{"compound": "LaHg2", "space_group": "P6/mmm", "method": "PBEsol", "DOS within ~0.4 eV of EF [states/eV per atom]": 0.678}
{"compound": "CdMg4SeTe4", "space_group": "R-3m", "system": "As substituting for Te (next to 3 Cd and 3 Mg), 1 in 12", "method": "r2SCAN", "DOS within ~0.4 eV of EF [states/eV per atom]": 0.221}
{"compound": "ZnSnCTe", "space_group": "R3m", "system": "(11-20) surface, 3.8 Å thick film", "method": "PBEsol", "electron affinity χ [eV]": 3.77}
{"compound": "TiSiO4", "space_group": "I41md", "method": "PBE", "hole eff. mass (directional harmonic avg.) [m₀]": 1.585, "highest zone-center phonon frequency of the computed cell [cm-1]": 848.6}
{"compound": "PbMnO4", "space_group": "Cmmm", "system": "Cr substituting for Mn, under -1.2% of biaxial strain in the (001) plane ({001} on the underlying tetragonal axes), 1 in 4", "method": "PBE", "cell parameter a [Å]": 6.611, "lattice parameter b [Å]": 6.736, "cell length c [Å]": 3.199, "⟨dNN⟩ (dopant site, 6-fold coordination) [Å]": 1.936, "ΔV_atom/V_atom [%]": 0.260}
{"compound": "HfCoNiSi2", "space_group": "C2/m", "system": "(0 1 0) surface, 3.7 Å thick film", "method": "r2SCAN", "⟨dNN⟩ [Å]": 2.299, "film thickness t from the outermost nuclear positions [Å]": 2.810, "shortest interatomic contact [Å]": 2.185}
{"compound": "AuAl", "space_group": "P21/m", "system": "(1 0 0) surface, 6.4 Å thick film", "method": "PBE+D3(BJ)", "remark": "doubtful: it includes the strain energy of another functional's geometry", "γ_surf [J/m²]": 1.60}
{"compound": "InSn", "space_group": "P4/mmm", "system": "(1 1 0) surface, 7.0 Å thick film", "method": "PBE", "γ_surf [J/m²]": 0.38}
{"compound": "Zn3CdO4", "space_group": "Pm-3m", "method": "optB88-vdW", "remark": "doubtful", "DOS within ~0.4 eV of EF [states/eV per atom]": 0.026}
{"compound": "Fe3CoB4", "space_group": "Amm2", "method": "PBEsol", "cell parameter a [Å]": 6.018, "lattice parameter b [Å]": 2.803, "cell length c [Å]": 7.289}
{"compound": "ScGa3O6", "space_group": "R3", "method": "SevenNet-l3i5 (machine-learned potential)", "compression modulus [GPa]": 183}
{"compound": "InGaSSe", "space_group": "R3m", "method": "rev-vdW-DF2", "volume per atom [Å3/atom]": 25.6}
{"compound": "SnSiO4", "space_group": "Cmmm", "system": "(0 1 0) surface, 6.4 Å thick film", "method": "HSE06@PBE", "IP [eV]": 8.85}
{"compound": "zinc-blende GaP", "space_group": "F-43m", "method": "PBEsol", "formation energy per atom [eV per atom]": -0.41, "measured": "formation enthalpy = -102 kJ/mol (cubic)"}
{"compound": "α-GeSe", "space_group": "Pnma", "method": "PET-OMAD-S (machine-learned potential)", "remark": "doubtful: it includes the strain energy of another functional's geometry", "formation energy per atom [eV per atom]": -0.23, "measured": "formation enthalpy = -50.3 kJ/mol (298.15 K, fluorine combustion calorimetry)"}
{"compound": "TiGe3O8", "space_group": "Imm2", "method": "LDA", "formation energy per atom [eV per atom]": -2.15}
{"compound": "RuNbO4", "space_group": "Cmmm", "system": "(1 0 0) surface, 9.7 Å thick film", "method": "PBEsol", "γ_surf [J/m²]": 1.23}
{"compound": "Mg2Zn2SeTe3", "space_group": "Pm", "method": "PBEsol", "average electron effective mass [m₀]": 0.11}
{"compound": "hcp In", "space_group": "P63/mmc", "method": "r2SCAN", "DOS within ~0.2 eV of EF [states/eV per atom]": 0.444, "average vF [10⁵ m/s]": 14.41}
{"compound": "ZrTiO4", "space_group": "I-4m2", "system": "(1 0 0) surface, 3.9 Å thick film", "method": "PBEsol", "electron affinity χ [eV]": 3.77}
{"compound": "CoNiRu", "space_group": "Imm2", "system": "(0 1 0) surface, 7.1 Å thick film", "method": "LDA", "remark": "doubtful: it includes the strain energy of another functional's geometry", "γ_surf [J/m²]": 3.58}
{"compound": "FePtPd2Ni2", "space_group": "C2", "system": "(1 0 0) surface, 4.3 Å thick film", "method": "PBE", "E_vac − EF [eV]": 5.02}
{"compound": "CdHgTe2", "space_group": "P3m1", "method": "PBEsol", "cell parameter a [Å]": 4.593, "cell length c [Å]": 7.525}
{"compound": "zinc blende InN", "system": "(1 1 0) surface, 5.3 Å thick film", "method": "PBE+D3(BJ)", "electron affinity χ [eV]": 4.50, "measured": "InN (P63mc): electron affinity = 5.8 eV (approximate value)"}